Computed values

Formula; System; Method; Remark; Result
Al-segregated Ru(0001)/3C-SiC(111) coincidence interface, Si-terminated; one solute atom per 0.76 nm², matched at 4:3 surface cells, rotated by 30°, SiC strained by 1.4% and 1.4%; r2SCAN meta-GGA; "not checked against measurements; an idealized interface, with no sites tried inside the SiC"; solute binding energy at the most stable site relative to a substitutional site in bulk Ru, negative if bound -0.60 eV
As dangling bond (backed by two Ga) with added NH2 near the interface of Al2O3 on As-terminated GaAs(001); 0.7 Å into the GaAs from interface 1, the upper As-terminated (001) face of GaAs against Al2O3; HISS; "one site in one model; shallow levels aren't counted; a lower structure may be missing; the passivant also bonds to other atoms; a nearby site is lower; a lower state of another sort isn't counted"; charge state stable throughout the band gap of GaAs 0.00 e
a-InGaZnO (In:Ga:Zn = 3:1:1); "Zn atom (bonded to 4 O; 3.27 Å from the defect) at interstitial H (charge -1; as a hydroxyl; nearest metals Ga at 2.4 Å, Ga at 2.4 Å, In at 3.0 Å, In at 3.0 Å and Zn at 3.3 Å)"; LAK on r2SCAN geometries; "such values missed their lab check; a learned potential made the glass; metals trap two of the electrons, and in HSE06 such forms are almost never as stable as charge +1; includes a lasting rearrangement of the glass"; ⁶⁷Zn quadrupole coupling constant (C_Q) -8.1 MHz
β-Si3N4(0001) covered with NH2 (6.0 nm⁻²) and NH (6.0 nm⁻²); gain peak (mostly the symmetric N-H stretch of hydrogen-bonded NH2 bonded to Si) in the infrared difference spectrum (after less before, reacting groups only, field normal to the surface, 20 cm-1 line width) of the step N-H* + Si(nPr)(OMe)3 → N-Si(nPr)(OMe)2* + MeOH, 1.5 nm² cell; r2SCAN+rVV10; "such values missed their lab check in r2SCAN+rVV10; the product may have lower forms"; harm. freq. 3470 1/cm